Calculated properties

Cu$_{4}$NaSe$_{4}$ [P6$_{3}$/mmc] by r²SCAN -> net spin moment 0.0 μ_B/atom
Pt$_{2}$IrCeB [P4mm] by r²SCAN -> average volume per atom 16 Å³/atom